Calculated properties

formula	space group	system	method	remark	ω_max(Γ) [cm⁻¹]
Ti4RhCu	Cmmm	-	PBEsol	without LO-TO splitting	318
Ca2AuGa3	Cm	-2.4% uniaxial strain along [001]	r2SCAN	without LO-TO splitting	224
BaCdSn2Se4	C2/m	on the lattice of PbCdSn2Se4	r2SCAN	without LO-TO splitting	176
BeHg4SSe4	R3m	-	PET-OMat-S (machine-learned potential)	without LO-TO splitting	510
MgLuNO	P4/mmm	-	PBEsol	without LO-TO splitting	523
La2Si2Te	R-3m	-	HSE06	without LO-TO splitting	258
AlScIn2N4	P2/m	-	PET-OMAD-S (machine-learned potential)	without LO-TO splitting	621
NaLiAl2Te4	I-4	-	r2SCAN+D3(BJ)	without LO-TO splitting	331
NbSnS2Se2	P-3m1	-	rVV10	without LO-TO splitting	336
ZnAu2Al	Cm	-	PET-OMAD-S (machine-learned potential)	without LO-TO splitting	262
Y3AgO6	P2/m	-	PBEsol	without LO-TO splitting	663
AgGaSSe	C2/m	-	r2SCAN+rVV10	without LO-TO splitting	389
MgBe2ZnS4	P-42m	-	r2SCAN	without LO-TO splitting	557
NiAs-type niobium monosulfide	P6_3/mmc	-	PET-MAD-S 1.6 (machine-learned potential)	without LO-TO splitting	378
Zr3N2	R-3m	-	r2SCAN	without LO-TO splitting	481
Cd3ZnSeTe3	R3m	-1.5% biaxial strain parallel to (10-10)	Stillinger-Weber (force field)	without LO-TO splitting	290